We ran HSE06 on Ca1 O4 Sb1(100) surface in P-1, No. 2 (15.4 Å film) and found that its surface energy σ is 1.23 J m-2. When Mn1 Ni3(0001) surface in R-3m, No. 166 (10.1 Å film) is calculated with PBEsol, the surface energy σ is 2.40 J m-2. When B4 Sc1(100) surface in P4/mbm, No. 127 (13.8 Å film) is calculated with PBEsol, the surface energy σ is 2.65 J m-2. We ran MACE-MPA-0 (machine-learned potential) on Cu1 Se2(10-10) surface in P63/mmc, No. 194 (9.8 Å film) and found that its surface energy σ is 0.13 J m-2.